Computed values

We ran GGA-PBE on lead scandium niobate (Pb2ScNbO6) (P4/mmm) and found that its E_f is -2.26 eV/atom.